Computed values

t-ZrO₂(001) covered by cubic PbS(100) by r2SCAN+rVV10 -> work of separation 0.40 J/m², shortest distance across 2.79 Å, interface dipole -0.28 eV